According to LAK on r2SCAN geometries, a Ga atom (bonded to 4 O; to 5 O without the defect; 2.49 Å from the defect) at an O vacancy holding two H (charge 0; as two H on metals; the missing O was bonded to 2 Ga and 1 Zn; nearest metals Ga at 1.9 Å, Zn at 2.1 Å, Ga at 2.5 Å, Ga at 3.1 Å and Zn at 3.4 Å) in InGaZnO4 in the amorphous phase (remark: such values missed their lab check; a learned potential made the glass) has a gallium-71 quadrupolar coupling C_Q of 9.8 MHz.